Calculated properties

r2SCAN molecular dynamics predicts that one impact of a neutral 5 eV Ar atom on graphite(0001) surface (incident axis tilted 60° from the surface normal, two top-layer C atoms 1.79 and 1.37 Å off axis, slab T = 0 K) (remark: one trajectory, not a mean) has a greatest depth of the Ar (below the host's highest atom, negative above it) of -2.25 Å and a closest approach of the projectile to any C atom of 2.51 Å.

r2SCAN gives the Σ29 (423)[11-2] symmetric tilt grain boundary in rock-salt MgO (remark: not checked against measurements) a work of separation of 2.74 J/m².

HSE06 (partly with r2SCAN force constants) + T-matrix and Boltzmann transport gives Sb$_{Ga}$ in zinc blende gallium(III) arsenide (neutral charge state) (remark: the same calculation in r2SCAN missed its lab check; rough, as its electronic state depends on the k-points; the force constants are rough) a threshold defect concentration (lowering the lattice thermal conductivity at 300 K by 10%) of 1.4e+18 cm⁻³ and a threshold defect concentration (lowering the lattice thermal conductivity at 300 K by 50%) of 3.7e+19 cm⁻³.

r2SCAN predicts that a Zn atom (bonded to 4 O; 3.96 Å from the defect) at an O vacancy holding one H (charge +1; as H on metal; the missing O was bonded to 3 Ga and 1 Zn; nearest metals Ga at 1.8 Å, Ga at 2.2 Å, Ga at 2.3 Å, Zn at 2.3 Å and Ga at 2.9 Å) in amorphous In-Ga-Zn oxide (In:Ga:Zn = 1:3:2) (remark: not checked against measurements; a learned potential made the glass; without the cell's charged background, about 0.2 eV higher per unit of positive charge; with the core hole its sign may differ) has an initial-state Zn 1s binding-energy shift (relative to its element's mean in the defect-free film) of 0.26 eV and an initial-state Zn 1s binding-energy shift (relative to the same atom without the defect) of 0.10 eV.

r2SCAN + Boltzmann transport with a constant mean free path gives Sr3Ag2 [R-3] (r2SCAN structure) (remark: not checked against measurements) a transverse orbital magnetoresistance Δρ/ρ (averaged over three axes, with field times mean free path at 100 T nm) of 6.4 %, a transverse orbital magnetoresistance Δρ/ρ (averaged over three axes, with field times mean free path at 1000 T nm) of 110 %, a longitudinal orbital magnetoresistance Δρ/ρ (averaged over three axes, with field times mean free path at 100 T nm) of 3.8 % and a longitudinal orbital magnetoresistance Δρ/ρ (averaged over three axes, with field times mean free path at 1000 T nm) of 46 %.

r2SCAN+rVV10 gives Hf(OMe)4 adsorbed on 4H-SiC(0001), with one OH on each top Si atom (intact molecule, surface coverage 1.02 nm^-2) (remark: not checked against measurements; an idealized termination; counts from the monomer, though the vapour can be largely dimers) an adsorption energy (negative if bound) of -1.88 eV.

rev-vdW-DF2 gives the reaction (MeCp)* → cyclo[C(CH2)CHCHCHCH]* + H* on Ir(111) (remark: this method missed its lab check) an activation barrier from the adsorbed reactant of 0.51 eV.

r2SCAN+rVV10//rev-vdW-DF2 gives the reaction Mo(Cp)* → Mo* + (Cp)* on Mo(110) (remark: this method puts whole depositions too far uphill) a reaction energy (each species adsorbed separately) of -0.05 eV.

scalar-relativistic r2SCAN gives a pair of neutral Pd and Hg atoms in vacuum (lowest electronic state found, unrestricted calculation) a net number of unpaired spins (0.4 Å apart) of 2, a net number of unpaired spins (0.45 Å apart) of 2, a net number of unpaired spins (0.6 Å apart) of 0.00, a net number of unpaired spins (0.7 Å apart) of 0.00, a net number of unpaired spins (0.8 Å apart) of 0.00 and a net number of unpaired spins (0.9 Å apart) of 0.00.

HSE06 gives Li3Zn2Sn4 [P63/mmc] (r2SCAN structure) a ballistic conductance per area (across the (0001) plane) of 0.172 ×10¹⁵ S/m², a ballistic conductance per area (across the (10-10) plane) of 0.262 ×10¹⁵ S/m², a ballistic conductance per area (across the (11-20) plane) of 0.256 ×10¹⁵ S/m² and a ballistic conductance per area (across the (10-11) plane) of 0.259 ×10¹⁵ S/m².

scalar-relativistic MP2 predicts that an isolated pair of neutral S and Zn atoms (lowest electronic state found, classical scattering by the repulsive part of the potential, by centre-of-mass energy) (remark: not checked against measurements) has a momentum-transfer cross section (at 100 eV) of 3.04 Å², a momentum-transfer cross section (at 300 eV) of 1.81 Å², a momentum-transfer cross section (at 1000 eV) of 0.959 Å² and a momentum-transfer cross section (at 3000 eV) of 0.453 Å².

r2SCAN + Boltzmann transport with electron-phonon scattering predicts that B2 RhAl [Pm-3m] (remark: this method missed its lab check) has a phonon-limited resistivity at 295 K of 4.10 μΩ cm and an electron mean free path at 295 K, as ρλ over the phonon-limited resistivity of 42.3 nm.

optB88-vdW//rev-vdW-DF2 predicts that the Si(CH$_{3}$)$_{3}$(N(C(CH$_{3}$)(NCH$_{3}$))(CH$_{3}$)) adsorbate on a Cu(111) slab (remark: the same calculation in rev-vdW-DF2 missed its lab check on binding energies) has a harmonic free energy of adsorption at 10 Pa (200 °C) of 0.36 eV, a harmonic free energy of adsorption at 10 Pa (300 °C) of 0.67 eV and a harmonic free energy of adsorption at 10 Pa (400 °C) of 0.97 eV.

HSEsol gives Ge$_{Hf}$ in zircon-type hafnium orthosilicate (global-minimum configuration found for each charge state) (remark: not checked against measurements) a relaxation volume (charge +1, Fermi level at the valence band top) of -7.6 Å³ and a relaxation volume (charge +1, Fermi level at the conduction band bottom) of -4.0 Å³.

HSE06 on r2SCAN geometries predicts that an In atom (neighbours O at 2.07, 2.12, 2.20, 2.25, 2.39 and 2.57 Å; nearest metal Zn at 3.11 Å; 3.91 Å from the defect) at an O vacancy holding two H (charge +1; as two H on metals; the missing O was bonded to 2 In and 2 Zn; nearest metals Zn at 2.0 Å, In at 2.0 Å, Zn at 2.2 Å, In at 2.9 Å and Ga at 3.0 Å) in amorphous In-Ga-Zn oxide (In:Ga:Zn = 1:1:4) (remark: a learned potential made the glass; the structure isn't a minimum in HSE06; this method's Ga and In couplings were 30 to 70% too small in two measured radicals; the isotropic part lacks core polarization; this form is never the stable one in HSE06) has an isotropic ¹¹⁵In hyperfine coupling of -44.2 MHz, a principal ¹¹⁵In hyperfine value (smallest in size) of -43.2 MHz, a principal ¹¹⁵In hyperfine value (middle in size) of -44.5 MHz and a principal ¹¹⁵In hyperfine value (largest in size) of -45.1 MHz.

r2SCAN + Boltzmann transport with a constant mean free path gives Ni$_{2}$ScSi$_{2}$ [I4/mmm, no. 139] (cell and coordinates from the r²SCAN meta-GGA) (remark: this method missed its lab check) an apparent carrier density from the size of the mean Hall coefficient at 295 K of 9.75 ×10²² cm⁻³ and a Hall mobility at 295 K per nm of mean free path of 0.701 cm²/(V s).

r2SCAN+rVV10 gives one gold atom on an unsupported 1H-WSe$_{2}$ monolayer with two neighbouring columns of selenium removed (relaxed adsorption geometry) (remark: this method missed its lab check) a distance from the sheet's mid-plane of 2.05 Å.

BEEF-vdW on rescaled rev-vdW-DF2 geometries predicts that substitutional Sn on one Si site 1.5 Å below the Si-terminated IrSi(011) surface (axis convention b < a < c) (remark: the same calculation in rev-vdW-DF2 missed its lab check on pure metals; metastable, as the impurity lies lower away from the site; reference state: a whole plane shifted sideways, so it may depend on the slab's size) has a segregation energy (from the like site 4.5 Å deep, negative if this site is favored) of 0.11 eV.

ωB97M-V//ωB97X-D3(BJ) gives the gas-phase reaction Hf(CH3O)3Cp + cyclo[CH2SiH2CH2SiH2] → Hf(CH2SiH2CH2SiH2OCH3)(CH3O)2Cp (second reactant: a molecular model of a carbosilane ring of two Si; surface modeled: a low-k organosilicate) a Eckart tunneling factor at the highest transition state (100 °C) of 1, a Eckart tunneling factor at the highest transition state (200 °C) of 1, a Eckart tunneling factor at the highest transition state (300 °C) of 1 and a Eckart tunneling factor at the highest transition state (400 °C) of 1.

rev-vdW-DF2 gives the reaction TiCpCl3* + AlCl2* → TiCpCl2* + AlCl3* on Al-terminated γ-TiAl(110) (remark: the program warned about an electronic state; the saddle is only one stage's, and another may be higher; DFT didn't follow the whole path) a Ti-Cl distance in the transition state (breaking bond) of 2.34 Å, a Cl-Al distance in the transition state (forming bond) of 2.95 Å, a magnitude of the transition state's imaginary frequency (rigid slab) of 35 cm-1, a net Bader charge on the adsorbate in the transition state of -1.35 e and a zero-point correction to the forward barrier of 0.00 eV.

HSE06 on r2SCAN geometries predicts that an O atom (of a hydroxyl; neighbours Ga at 1.90 Å (which has 4 O), Ga at 2.15 Å (5 O); H at 0.970 Å; 0.97 Å from the defect) at interstitial H (charge +1; as a hydroxyl; nearest metals Ga at 2.4 Å, Ga at 2.6 Å, Ga at 2.6 Å, Ga at 3.1 Å and Ga at 3.4 Å) in a-Ga$_{2}$O$_{3}$ (remark: such values missed their lab check; a learned potential made the glass; includes a lasting rearrangement of the glass; the sign means little, as η is near 1) has a quadrupole coupling C_Q of ¹⁷O of -6.15 MHz and a field-gradient asymmetry η of 0.93.

transition-state theory on r2SCAN+rVV10 predicts that the reaction O-H* + TiCl4 → O-TiCl3* + HCl at a full inhibitor layer of aniline (bound by aniline + OH* → C6H6N* + H2O; 2.7 per nm²), less one molecule per cell, on a-TiO$_{2}$ (4.1 OH/nm²) (1.46 nm² surface unit cell, gas-phase pressure of 10 Pa) (remark: not checked against measurements; one patch of a glass that a learned potential made; with estimated vibrations) has a log10 of the rate constant of desorption of the gaseous product in s⁻¹ (250 °C) of 12.5 and a log10 of the reaction probability per collision (250 °C) of 0.0.

r2SCAN gives an O atom (bonded to 3 In and 1 Zn; 3.34 Å from the defect) at an O vacancy (charge +2; the missing O was bonded to 2 In and 2 Zn; nearest metals Zn at 2.3 Å, In at 2.5 Å, In at 2.7 Å, Zn at 3.1 Å and Zn at 3.2 Å) in amorphous InZnO_x (In/Zn = 1/1) (remark: such values missed their lab check; a learned potential made the glass) a quadrupole coupling C_Q of ¹⁷O of 2.57 MHz and a field-gradient asymmetry η of 0.73.

r2SCAN+rVV10 gives one Co atom on free-standing monolayer 1T-HfS2 with one S vacancy in the upper face (remark: not checked against measurements) a barrier to pass through the sheet from where it lands (from above) of 1.43 eV and a barrier to pass through the sheet from where it lands (from below) of 2.01 eV.